scalar-relativistic r2SCAN gives the isolated neutral Mg–Co diatomic system (lowest electronic state found) a highest occupied orbital energy (1.6 Å apart) of -3.27 eV, a highest occupied orbital energy (1.8 Å apart) of -3.81 eV, a highest occupied orbital energy (2 Å apart) of -3.90 eV and a highest occupied orbital energy (2.2 Å apart) of -4.00 eV.